{"formula": "beryllium zirconium nitride BeZrN2", "sg": "P3m1", "xc": "r2SCAN meta-GGA", "m*_DOS,e [mₑ]": 3.43, "minimum directional electron effective mass [mₑ]": 0.53, "heaviest principal electron mass [mₑ]": 10.93, "energy of the next band above the CBM at the same k-point, relative to the CBM [eV]": 3.85, "valence-band DOS effective mass [mₑ]": 1.18, "mh* along the lightest direction [mₑ]": 0.44}
{"formula": "barium tin hydride Ba2SnH6", "sg": "R-3m", "xc": "r2SCAN meta-GGA", "magnetic moment per atom [μB/atom]": 0.00}
{"formula": "LiGaTeS", "sg": "Pna2_1", "xc": "r2SCAN meta-GGA", "E_form [eV per atom]": -0.94}
{"formula": "Li-Mg-Bi compound LiMg2Bi", "sg": "Fm-3m", "xc": "r2SCAN meta-GGA", "average volume per atom [A^3/atom]": 24.3}